Simulation summary

* monoclinic Rb$_{2}$HgNp$_{2}$Se$_{6}$ in C2/m: r2SCAN+rVV10 largest spin moment within a sphere 3.01 μB
* orthorhombic BaRuZn$_{3}$ in Imma: DFT-r2SCAN field gradient Vzz (Ba) -3.18 ×10²¹ V/m², field gradient's asymmetry (Ba) 0.15, quadrupole coupling size (Ba) 18.1 MHz, highest NQR line (Ba) 9.11 MHz, field gradient Vzz (Ru) 4.03 ×10²¹ V/m², field gradient's asymmetry (Ru) 0.02
* cubic Rb$_{2}$NaMnBr$_{6}$ in Fm$\bar{3}$m: DFT-HSE06 calculated band gap 0.0 eV
* trigonal SrPtSbO$_{6}$ in P312: DFT-r2SCAN permittivity at 633 nm (ε1) 3.1, permittivity at 633 nm (ε2) 1.1
* tetragonal ZrSnTe in I4/mmm: DFT-r2SCAN permittivity at 633 nm (ε1) 6.3, permittivity at 633 nm (ε2) 21
* orthorhombic nickel digermanide in Cmce: DFT-r2SCAN formation energy -0.1 eV per atom
* V6PtSi in Pm-3: DFT-r2SCAN colour CIELAB (L*) 85, colour CIELAB (a*) 1, colour CIELAB (b*) 4, colour CIELAB (C*) 4
* cubic Ni$_{9}$S$_{8}$ in Fm$\bar{3}$m: DFT-r2SCAN interband ε2 (0.5 eV) 75, interband ε2 (0.75 eV) 33, interband ε2 (1 eV) 18, interband ε2 (1.25 eV) 14, interband ε2 (1.5 eV) 13, interband ε2 (2 eV) 17